DFT results

Calculations on Pt2GeSi (space group Pmc21) with MACE-MPA-0 (machine-learned potential) yield a ΔHf of -0.57 eV/atom.
With rev-vdW-DF2, we obtain for tungsten rhenium sulfide (WReS4) (space group P-6m2) a lattice parameter a of 3.181 Å, a unit-cell edge length c of 12.21 Å, a mass per unit volume of 7.735 g cm⁻³ and an average distance from each atom to its closest neighbor of 2.411 Å.
With DFT (PBE), we obtain for zinc tin hydride (ZnSnH6) (space group R-3m) (at 20 GPa) a mean density of states in a window of roughly ±0.2 eV centred on EF of 0.151 states/eV per atom.
With DFT (PBEsol), we obtain for gallium aluminum oxide (GaAlO3) (space group P21) (+1.5% uniaxial strain along [100]) a lattice parameter a of 5.699 Å, a cell parameter along the b axis of 4.999 Å, a unit-cell edge length c of 5.676 Å, a mass per unit volume of 3.432 g cm⁻³, an average distance from each atom to its closest neighbor of 1.748 Å and a minimum first-shell distance around O of 1.699 Å.